First-principles data

## LiGaSi<sub>2</sub>Se<sub>6</sub> [Cc, monoclinic]
HSEsol, of the electrons alone, at long wavelengths results
birefringence: 0.121
refractive index: 2.317

## BaSbTe<sub>3</sub> [P2<sub>1</sub>2<sub>1</sub>2<sub>1</sub>, orthorhombic]
r2SCAN, of the electrons alone, at long wavelengths results
birefringence: 1.380
refractive index: 4.270

## AgV<sub>3</sub>O<sub>8</sub> [P2<sub>1</sub>/m, monoclinic]
r2SCAN, of the electrons alone, at long wavelengths results
birefringence: 0.438
refractive index: 2.478

## LaPaSe4 [R-3m]
r2SCANh, of the electrons alone, at long wavelengths results
birefringence: 0.110
refractive index: 3.028

## ZnAlSbTe [R3m, rhombohedral]
HSE06, of the electrons alone, at long wavelengths results
birefringence: 0.022
refractive index: 2.947

## AgAl3As2Te2 [P-4m2]
HSEsol, of the electrons alone, at long wavelengths results
birefringence: 0.053
refractive index: 2.800

## Ba<sub>2</sub>SrMoO<sub>6</sub> [P2<sub>1</sub>/c, monoclinic]
r2SCANh, of the electrons alone, at long wavelengths results
birefringence: 0.007
refractive index: 2.041

## Ba<sub>8</sub>In<sub>8</sub>O<sub>19</sub> [Cm, monoclinic]
HSE06, of the electrons alone, at long wavelengths results
birefringence: 0.047
refractive index: 2.022